Computed values

crystal & system & functional & remark & common logarithm of the limiting high-pressure reaction probability per collision at 100 °C & common logarithm of the limiting high-pressure reaction probability per collision at 200 °C & common logarithm of the limiting high-pressure reaction probability per collision at 300 °C & common logarithm of the limiting high-pressure reaction probability per collision at 400 °C \\
\hline
the gas-phase reaction Si(CH3)3(OCH3) + SiH(OSiH3)3 → Si(CH3)3(Si(OSiH3)3) + CH3OH & second reactant: a molecular model of a hydride; surface modeled: silica & transition-state theory with Eckart tunneling on ωB97M-V//ωB97X-D3(BJ) & not checked against measurements & -44.2 & -36.2 & -31.0 & -27.3 \\